Calculated properties

* FeNiAs (space group P31m, No. 157), neutral As vacancy defect (next to 6 Fe and 3 Ni), relative to the pure elements, supercell of 27 atoms: BEEF-vdW (remark: not the ground state; doubtful: it includes the strain energy of another functional's geometry) formation energy 1.6 eV
* InGaAl2N4 (space group P-42c), neutral Al vacancy (site 1 of 2), 32-atom cell, from the pure elements: DFT (PBEsol) formation energy 9.4 eV
* W₂Ir₃Zn (space group P4/mmm, No. 123), neutral Ir vacancy defect (next to 4 Ir, 4 W and 4 Zn), relative to the pure elements, supercell of 24 atoms: HSE06 hybrid DFT (remark: doubtful: it includes the strain energy of another functional's geometry) formation energy 2.7 eV
* Al₃P₂As (space group P3m1, No. 156), neutral interstitial H atom, relative to the pure elements, supercell of 24 atoms: PBEsol+D3(BJ) (remark: doubtful: it includes the strain energy of another functional's geometry) formation energy 1.7 eV
* MgSn₃Zn₂O₆ (space group Cm, No. 8), neutral Zn vacancy defect (site 2 of 2), relative to the pure elements, supercell of 24 atoms: rVV10 formation energy 3.8 eV
* Mg₃Y₃CuZnGa (space group P3, No. 143), neutral Mg vacancy defect, relative to the pure elements, supercell of 27 atoms: PET-OMat-S (machine-learned potential) formation energy 1.5 eV
* HfPd2In (space group P4/mmm), neutral In-on-Pd antisite, 32-atom cell, from the pure elements: BEEF-vdW (remark: doubtful: it includes the strain energy of another functional's geometry) formation energy 1.9 eV
* Ti₄FeZn (space group P4/mmm, No. 123), neutral Ti vacancy defect (13-fold site), relative to the pure elements, supercell of 24 atoms: r2SCAN meta-GGA formation energy 3.8 eV
* Sr₂MgIr₄Sb₃ (space group P4̄m2, No. 115), neutral Sr vacancy defect, relative to the pure elements, supercell of 30 atoms: r2SCAN meta-GGA formation energy 3.4 eV
* Ta₃Pd₂ (space group I4/mmm, No. 139), neutral Pd vacancy defect, 25-atom host supercell, Pd-rich regime: r2SCAN meta-GGA formation energy 2.3 eV
* Ti₂WCu (space group P4/mmm, No. 123), neutral Ti vacancy defect, relative to the pure elements, supercell of 32 atoms: r2SCAN meta-GGA formation energy 3.3 eV
* Ni₃Al₈ (space group C2/m, No. 12), neutral Al vacancy defect (site 4 of 4), 33-atom host supercell, Al-rich regime: HSE06 hybrid DFT (remark: doubtful: it includes the strain energy of another functional's geometry) formation energy -0.2 eV
* Y2CuSe (space group P21/m), neutral Y vacancy (7-fold site), 32-atom cell, from the pure elements: r2SCAN meta-GGA formation energy 3.0 eV
* Mg3MnO4 (space group Cmmm), neutral Mn vacancy, 32-atom cell, from the pure elements: r2SCAN meta-GGA formation energy 2.0 eV
* Cd₄Hg₂SSe₅ (space group R3, No. 146), neutral Hg vacancy defect (site 2 of 2), relative to the pure elements, supercell of 24 atoms: DFT (PBEsol) formation energy 2.5 eV
* TaWSe₃Te (space group P6̄m2, No. 187), neutral Ta vacancy defect, relative to the pure elements, supercell of 36 atoms: r2SCAN+rVV10 formation energy 2.8 eV
* Lu₅Si₃O (space group Fmmm, No. 69), neutral Lu vacancy defect (17-fold site), relative to the pure elements, supercell of 36 atoms: HSE06 hybrid DFT (remark: doubtful: it includes the strain energy of another functional's geometry) formation energy 2.2 eV
* Ba₂TlPCl₂ (space group P6̄m2, No. 187), neutral Cl antisite on the P site, relative to the pure elements, supercell of 24 atoms: r2SCAN meta-GGA formation energy -3.2 eV
* Cd₅Hg₃Te₈ (space group P4̄, No. 81), neutral Cd vacancy defect (site 1 of 4), relative to the pure elements, supercell of 32 atoms: DFT-LDA (remark: doubtful: it includes the strain energy of another functional's geometry) formation energy 2.4 eV
* Cs₂CoS₂F (space group P3̄m1, No. 164), neutral Co antisite on the S site, relative to the pure elements, supercell of 24 atoms: BLYP (remark: doubtful: it includes the strain energy of another functional's geometry) formation energy 2.6 eV
* W3MoSi8 (space group P4/mmm), neutral Mo-on-W antisite (site 2 of 2), 48-atom cell, from the pure elements: r2SCAN meta-GGA formation energy -0.5 eV
* AgAu3Cu2Sn2 (space group Pm), neutral Ag vacancy, 32-atom cell, from the pure elements: DFT (PBEsol) formation energy 0.3 eV
* Mo₃Si₄ (space group I4/mmm, No. 139), neutral Si vacancy defect (10-fold site), 35-atom host supercell, Mo-rich regime: DFT (PBEsol) formation energy 2.1 eV
* Cd4HgSeTe4 (space group Cm), neutral Te vacancy (next to 4 Cd), 30-atom cell, from the pure elements: DFT-LDA (remark: doubtful: it includes the strain energy of another functional's geometry) formation energy 3.0 eV